Q: What does r2SCAN-D4//ωB97X-D3(BJ) give for the gas-phase dissociation iPrOH → CH3CH(CH2)OH + H (parent molecule: isopropanol) (remark: not checked against measurements)?
A: The bond dissociation energy at 0 K is 4.11 eV.

Q: What does ωB97M-V//ωB97X-D3(BJ) give for the gas-phase dissociation Cu(NH2)(acac) → Cu(NH2) + acac (acac: acetylacetonato) (remark: not checked against measurements)?
A: The bond dissociation energy at 0 K is 3.19 eV.

Q: What does PBE0-D3(BJ)//ωB97X-D3(BJ) give for the gas-phase dissociation TiCp(OH)3 → Ti(OH)3 + Cp (remark: not checked against measurements)?
A: The bond dissociation energy at 0 K is 2.87 eV.

Task: estimate the ωB97M-V//ωB97X-D3(BJ) result for bond scission in a free ZrF4(AsH3) molecule to form ZrF4 and AsH3 (remark: not checked against measurements).
Answer: bond dissociation energy at 0 K 0.28 eV

Task: estimate the r2SCAN-D4//ωB97X-D3(BJ) result for the gas-phase dissociation TiCpCl3 → TiCpCl2 + Cl (remark: not checked against measurements).
Answer: bond dissociation energy at 0 K 3.86 eV

Task: estimate the CCSD(T)//ωB97X-D3(BJ) result for the gas-phase dissociation c-C4H7F → C4H7 (SMILES [CH]1CCC1) + F (parent molecule: fluorocyclobutane) (remark: not checked against measurements).
Answer: bond dissociation energy at 0 K 4.96 eV

Q: What does ωB97M-V//ωB97X-D3(BJ) give for the gas-phase dissociation TiCp2Cl2 → TiCpCl2 + Cp (remark: not checked against measurements)?
A: The bond dissociation energy at 0 K is 2.15 eV.

Task: estimate the ωB97M-V//ωB97X-D3(BJ) result for the splitting of a free TiH2 molecule into neutral TiH and H fragments (remark: not checked against measurements).
Answer: bond dissociation energy at 0 K 2.75 eV